Computed values

According to GGA-PBEsol, CdZn2In2O6 (R3m) (+0.8% biaxial strain in the (11-20) plane) has a strain energy E$_s$ of 0.803 meV per atom and an average in-plane stress (σ$_{xx}$ + σ$_{yy}$)/2 (tensile > 0) of 1.361 GPa. According to GGA-PBEsol, wurtzite CdTe (P6$_3$mc, hexagonal) (biaxially strained by +2% in the (11$\bar{2}$0) plane, cell otherwise fixed) has a strain energy E$_s$ of 6.829 meV per atom and an average in-plane stress (σ$_{xx}$ + σ$_{yy}$)/2 (tensile > 0) of 1.713 GPa.